Calculated properties

SiP (P-3m1), neutral P vacancy, 36-atom cell, P-rich by r²SCAN+rVV10 (remark: doubtful: it includes the strain energy of another functional's geometry) -> defect formation enthalpy ΔH_f 3.13 eV